Computed values

Q: What does MS-PBEl give for In3AsSb2 (space group P-3m1) (P3m1 ordered phase, 33% dissimilar pairs) (remark: doubtful: it includes the strain energy of another functional's geometry)?
A: The total energy minus that of the P-3m1 configuration in which 33% of pairs are unlike is 0.646 meV/atom.